PBE predicts that Bi$_4$Sn intermetallic [#139] has an average DOS within approximately ±0.2 eV of the Fermi level of 0.616 states/eV per atom.